First-principles data

compound	system	theory	remark	result
gallium monoarsenide (GaAs)	C in an interstitial position (C_i), charge +1, spin 1/2, about C2v symmetry, nucleus: As with 4 Ga at 2.36 to 2.48 Å, 3.53 Å from the atom with the most spin, mean of 2 alike	hybrid DFT (HSE06)	the isotropic part lacks core polarization; in a test radical the isotropic part was over 25% off the all-electron value	isotropic hyperfine coupling to arsenic-75 37.5 MHz; b(⁷⁵As) (anisotropic hf term, A∥ = a + 2b) 10.0 MHz
amorphous phase of InGaZnO4 (270 K/ps quench)	O atom (bonded to 1 In and 2 Ga; 2.45 Å from the defect) at an O vacancy holding two H (charge 0; as two H on metals; the missing O was bonded to 2 In and 2 Ga; nearest metals Ga at 1.8 Å, In at 2.1 Å, Ga at 2.4 Å, In at 2.5 Å and In at 3.6 Å)	LAK on r2SCAN geometries	such values missed their lab check; a learned potential made the glass	¹⁷O quadrupole coupling constant (C_Q) 4.11 MHz
NF3 on the Si(100)-(2×1):Cl surface, one Cl on every dimer atom	coverage 0.85 per nm², reacted: split into N (on Si) and 3 × F (on Si), 3 F-N bonds opened	ωB97M-V//r2SCAN+rVV10	not checked against measurements; other products may be lower	reactive chemisorption energy, gas-phase reference (negative = exothermic) -9.94 eV
amorphous oxide with a metal composition of In:Ga:Zn = 4:2:3	O atom (bonded to 1 In, 2 Ga and 1 Zn; 3.05 Å from the defect) at an O vacancy (charge 0; the missing O was bonded to 2 In and 2 Ga; nearest metals Ga at 1.5 Å, Ga at 1.9 Å, In at 2.4 Å, In at 2.5 Å and Zn at 3.5 Å)	DFT (r2SCAN)	not checked against measurements; a learned potential made the glass; it may ionize in a larger cell; with the core hole its sign may differ	initial-state oxygen 1s core-electron binding energy minus its mean value in the film without defects 0.29 eV; ΔE_B(O 1s, initial state) with respect to the same site in the defect-free cell -0.14 eV